Simulation summary

Pt₃Cu₂ (space group R-3m) by DFT-PBEsol => density of electronic states g(E) within roughly 0.4 eV on either side of the Fermi level 0.835 states/eV per atom